Computed values

Compound, Space group, Case, Method, Remark, Result
Mo3Al, Pm-3n, "freestanding 0.68 nm (100) film, slab of 5 atomic layers ending in aluminum/molybdenum planes on both sides", RPBE on rescaled r2SCAN geometries, functionals differ widely on its moments, max. site magnetic moment 0.00 μ_B
YAl3N4, Cm, "W on Y's site, an ordered alloy", HSE, "spin-orbit coupling matters here, and is left out; less sure for a partly filled d or f shell; the host's gap may be too narrow", triple donor level (2+/3+) above E_v 1.63 eV; triple donor level (2+/3+) below E_c 2.11 eV; double donor level (+/2+) above E_v 2.26 eV; double donor level (+/2+) below E_c 1.48 eV; donor level (0/+) above E_v 2.94 eV; donor level (0/+) below E_c 0.80 eV
shorted thin-film capacitor of wurtzite-structured Ga0.67Sc0.33N(0001) with N-terminated NbN(111) as top and bottom electrodes, -, "8 cation layers thick, ordered alloy with minority cations in zigzag chains, rock-salt NbN strained to match the film, abrupt interfaces, single domain", HSE06 band edges on the r2SCAN+rVV10 line-up, this method missed its lab check; the electrode is strained by up to 6.2%; an electrode reconstructed, E_C − E_F at the interface that the polarisation points away from 2.31 eV; electron injection barrier at the electrode to which the polarization points 1.77 eV; p-type Schottky barrier with polarisation pointing away from the interface 1.99 eV; p-type Schottky barrier with polarisation pointing towards the interface 2.52 eV
sinoite (Si2N2O), -, "Si vacancy (V_Si), total magnetic moment 0 μB for q = 0 and 1 μB for q = -1, metastable configuration at q = -1", HSE, one charge is never the lowest (negative U), configuration coordinate displacement ΔQ for the 0/-1 transition 1.33 amu^½ Å; largest atomic displacement between the 0 and -1 charge states 0.12 Å
isolated neutral Li–Sr atom pair, -, "lowest state identified, spin-unrestricted SCF", scalar-relativistic r2SCAN, -, excess of α over β electrons at an interatomic distance of 1.4 Å 3; excess of α over β electrons at an interatomic distance of 1.5 Å 3; excess of α over β electrons at an interatomic distance of 1.6 Å 3; excess of α over β electrons at an interatomic distance of 2.8 Å 1; excess of α over β electrons at an interatomic distance of 3 Å 1
Ba3Hg10In, Immm, "r2SCAN structure, axes a < b < c", GGA-PBEsol, -, ballistic conductance per unit area across the (001) plane 0.268 ×10¹⁵ S/m²; ballistic conductance per unit area across the (100) plane 0.294 ×10¹⁵ S/m²; ballistic conductance per unit area across the (010) plane 0.217 ×10¹⁵ S/m²; ballistic conductance per unit area across the (110) plane 0.283 ×10¹⁵ S/m²; ballistic conductance per unit area across the (101) plane 0.295 ×10¹⁵ S/m²; ballistic conductance per unit area across the (011) plane 0.237 ×10¹⁵ S/m²
antiperovskite Ca3AuN, -, r2SCAN-relaxed structure, r2SCAN with spin–orbit coupling + Boltzmann transport with a constant mean free path, the same calculation in r2SCAN missed its lab check; the mean Hall coefficient's sign depends on the scattering that is assumed, "ordinary R_H at 295 K (low-field limit, negative if electron-like) -4.35 ×10⁻¹⁰ m³/C"
gaseous HfOCl, -, name: chlorooxohafnium, r2SCAN-D4//ωB97X-D3(BJ), not checked against measurements, vertical IP 7.85 eV; adiabatic ionization energy (AIE) 7.71 eV; vertical electron affinity (VEA) 1.62 eV; adiabatic electron affinity E_ea 1.64 eV; vertical detachment energy (VDE) of the anion 1.77 eV
formation of IrH(OH)Cl(CO)3 from IrCl(CO)3 and H2O by gas-phase oxidative addition, -, -, CCSD(T)//ωB97X-D3(BJ), the same calculation in ωB97M-V missed its lab check on transition metals' reaction enthalpies, heat of reaction ΔH at 298 K 54.7 kJ mol⁻¹
*CHOH → *HCO + *H over Mo(321), -, -, RPBE//rev-vdW-DF2, not checked against measurements, ΔE of reaction with adsorbates at infinite separation -1.53 eV
gas-phase reaction Sr(dmamp)2 → Sr(dmamp) + dmamp, -, dmamp: 1-dimethylamino-2-methyl-2-propoxo, a collision-limit estimate on ωB97M(2)//PBE0-D3(BJ), not checked against measurements, upper bound on log10(k∞/s⁻¹) at 200 °C -26.1; upper bound on log10(k∞/s⁻¹) at 300 °C -17.8; upper bound on log10(k∞/s⁻¹) at 400 °C -12.0
single Zn-for-Co substitution 0.2 Å under the mixed Al–Co termination of CoAl(110), -, -, rev-vdW-DF2, -, signed vertical distance of Zn above the clean slab's top atoms 0.46 Å; deviation of the zinc atom from the regular lattice position 0.66 Å; shortest Zn–Al distance 2.59 Å; shortest Zn–Co distance 2.82 Å; partial charge on Zn from Bader analysis -0.48 e; maximum atomic displacement d_max in the host 0.12 Å
gaseous InCl2Br⁺, -, "doublet, cation of: bromodichloroindium", ωB97X-D3(BJ), -, shortest centre–ligand In–Cl bond distance 2.215 Å; longest center-to-ligand In–Cl distance 2.311 Å; internuclear separation R(In–Br) 2.528 Å; smallest Br–In–Cl bond angle 73 degrees; maximum Br-In-Cl angle 138 degrees; Cl–In–Cl valence angle 150 degrees
amorphous indium-zinc oxide (1:1 In:Zn), -, "Zn atom (bonded to 4 O; 3.76 Å from the defect) at an O vacancy holding one H (charge -1; as H on metal; the missing O was bonded to 3 In and 1 Zn; nearest metals In at 1.7 Å, In at 2.3 Å, In at 2.5 Å, In at 2.5 Å and Zn at 3.5 Å)", HSE06 on r2SCAN geometries, "such values missed their lab check; a learned potential made the glass; it may ionize in a larger cell; metals trap two of the electrons, and in HSE06 such forms are almost never as stable as charge +1", ⁶⁷Zn NMR quadrupolar coupling parameter C_Q 26.0 MHz
"aqueous Zr(OH)3-OZr(OH)3 + H2PO4⁻ reaction (Zr–O cleavage, ZrO2 cluster model)", -, "plus 3 explicit H2O, etchant conc. 1 M, route beginning with attachment of the incoming group to the metal", PBE0-D3(BJ)/SMD//B3LYP-D4, "this method missed its lab check; the change with temperature is unreliable; the metal has fewer neighbors than in many solids, so may react far more easily than its film; the metal may hold too few waters; ωB97M-V's barriers on metals are below measured ones; forms with a further bridge, which can be much lower, were left out", log10 of the reaction rate per bond in 1/s from the Eyring equation at 80 °C with 1 M etchant 6.2; log10 of the reaction rate per bond in 1/s from the Eyring equation at 160 °C with 1 M etchant 7.3
bromine abstraction from adsorbed Al(CH3CH(CH2)CH3)2Br by the aluminum/scandium-terminated (111) face of Al3Sc to leave Al(CH3CH(CH2)CH3)2 and Br on the surface, -, -, harmonic transition-state theory on RPBE//rev-vdW-DF2, "no saddle, as the path falls straight to the products", "log10 of the forward rate constant in s⁻¹ at 200 °C 12.8; log10 of the forward rate constant in s⁻¹ at 300 °C 12.8; log10 of the forward rate constant in s⁻¹ at 400 °C 12.8; lg(k_rev/s⁻¹) at 300 °C, site-normalised, unit coverages 10.1; log10 of the reaction probability per gas-surface collision at 300 °C -3.8"
"C dangling bond (backed by three Si, a C adatom over a second-layer C) near the interface of nitrided SiO2 on the polar faces of 4H-SiC", -, "0.4 Å into the amorphous SiO2 from interface 1, the Si face, (0001), of 4H-SiC against nitrided SiO2", HSE, one site in one model, "net spin magnetic moment in charge state +1 0.00 μ_B; minimum bond length at the C atom (C–C bond), charge state +1 1.669 Å; IAO charge of the C atom, charge state +1 -0.65 e"
O vacancy in the vicinity of the a-InGaZn4O7/a-HfO2 interface, -, "1.8 Å into the amorphous HfO2 from interface 2, total charge +2, reaction: H in the O vacancy + H on a nearby anion → the vacancy + H2", r2SCAN + harmonic transition-state theory, one path at one site in one model; the products have a lower arrangement; only H's modes are counted; no tunnelling; not checked against measurements, H/D KIE for the reverse step at 125 °C 3.0; H/D KIE for the reverse step at 400 °C 2.3
gaseous RuF3(OH), -, name: trifluoro(hydroxo)ruthenium, ωB97X-D3(BJ), a ground state's spin is unsure, shortest centre–ligand Ru–F bond distance 1.836 Å; longest center-to-ligand Ru–F distance 1.857 Å; internuclear separation R(Ru–O) 1.862 Å; smallest F–Ru–F bond angle 91 degrees; widest angle at ruthenium between two Ru–F bonds 167 degrees; smallest F–Ru–O bond angle 89 degrees
single Ir adatom at an A-type step on Ir(111) with Al in every other edge site, -, -, transition-state theory on RPBE with r2SCAN+rVV10's prefactor, "the same calculation in r2SCAN+rVV10 missed its lab check on barriers; the adatom is metastable, as it's lower once it enters or rearranges the surface; the added element's arrangement is assumed; the prefactor is assumed, and may be tenfold off", "interlayer mass-transport rate per path, exchange mechanism, downward, at 25 °C 1e+08 s⁻¹; interlayer mass-transport rate per path, exchange mechanism, downward, at 100 °C 7.7e+08 s⁻¹; interlayer mass-transport rate per path, exchange mechanism, downward, at 250 °C 7.7e+09 s⁻¹; interlayer mass-transport rate per path, exchange mechanism, downward, at 400 °C 2.8e+10 s⁻¹"
Cl-Si(111) surface, -, "reaction Si2H6(g) + Cl* → SiH3* + SiH3Cl(g) (exchange with a surface group; the two bonds swap partners) at a surface Si atom, periodic cell with a 1.15 nm² cross section", r2SCAN+rVV10, -, change in outward dipole moment per cell from the pre-reaction to the post-reaction surface (any gaseous product removed) 0.12 e Å
gas-phase reaction NbI3⁻ → NbI2⁻ + I, -, -, ωB97M-V//ωB97X-D3(BJ), "not checked against measurements; includes a large, rough spin-orbit shift", dissociation energy at 0 K 3.48 eV
non-crystalline In–Ga–Zn oxide with [In]:[Ga]:[Zn] = 5:1:3, -, nearest metal to an H on metal at interstitial H (charge -1), LAK ΔSCF on r2SCAN geometries, "not checked against measurements; a learned potential made the glass; without the cell's charged background, about 0.2 eV higher per unit of positive charge; some sites include a lasting rearrangement of the glass; most sites probably have a lower form", "avg. ΔBE(In 3d) (9 In sites, vs. mean In BE of the defect-free film) -0.21 eV; In 3d XPS binding-energy shift from the element's average in the defect-free film (lowest of 9 sites occupied by In) -0.51 eV; maximum ΔE_B(In 3d) over 9 In-occupied sites, referenced to the mean for In in the defect-free film 0.02 eV; avg. ΔBE(Zn 2p) (7 Zn sites, vs. mean Zn BE of the defect-free film) -0.15 eV; Zn 2p XPS binding-energy shift from the element's average in the defect-free film (lowest of 7 sites occupied by Zn) -0.33 eV; maximum ΔE_B(Zn 2p) over 7 Zn-occupied sites, referenced to the mean for Zn in the defect-free film 0.12 eV"
gaseous Si(NH2)(OMe)3⁺, -, "doublet, cation of: aminotrimethoxysilane", ωB97X-D3(BJ), -, minimum Hirshfeld spin on an individual OCH₃ fragment 0.01; maximum spin population on one MeO ligand (Hirshfeld) 0.09